formula	system	functional	remark	¹⁷O C_Q [MHz]
amorphous InGaZnO4 (cooled at 270 K/ps)	O atom (bonded to 2 Ga and 1 Zn at 1.84 to 1.99 Å), defect-free, quenched sample 8	r²SCAN with semicore states	such values missed their lab check; a learned potential made the glass	4.35